First-principles data

Compound & Symmetry & Case & measured & Method & Calculated VBM–CBM gap [eV] \\
\hline
pyrochlore Y$_2$Ge$_2$O$_7$ & Fd-3m & +2.4% uniaxial strain along [111], other dimensions held & - & HSE06@PBE & 4.72 \\
diamond cubic Si & - & - & band gap = 1.12 eV (cubic, 298 K) & LDA & 0.48 \\
tetragonal Ta$_2$WMo$_2$ intermetallic & I4mm & -0.75% biaxial strain in the (001) plane & - & PBE & 0.00 \\
monoclinic CsSc$_3$Au$_2$Te$_6$ (cesium scandium gold telluride) & C2/m & +0.75% uniaxial strain along [010] & - & PBEsol & 0.00 \\
orthorhombic Cs$_2$Pb$_2$Cl$_5$Br & Cmmm & - & - & r2SCAN & 2.38 \\
cubic TlAlO$_2$ (thallium aluminum oxide) & Fd-3m & - & - & PBEsol & 2.18 \\
Mg2ZnO3 & P-3m1 & +1% uniaxial strain along [0001] & - & LDA & 2.79 \\
rhombohedral PbZn$_4$Se$_3$Te$_2$ & R3m & on the lattice of CdZn4Se3Te2 & - & PBEsol & 0.63 \\
NiAl & C2/m & +1% biaxial strain in the (010) plane & unstrained NiAl (CsCl structure, Pm-3m): band gap = 0 eV (metallic, no gap) & r2SCAN & 0.00 \\
hexagonal MoSeTe & P-6m2 & +1.5% shear strain between [11-20] and [0001] & - & HSE06@PBE & 0.80 \\
Cu2SnMoSe6 & R3 & - & - & PBE & 0.00 \\
anti-Ruddlesden-Popper Ca4Sb2O & I4/mmm & on the lattice of Ca4Bi2O & - & HSE06@PBE & 1.76 \\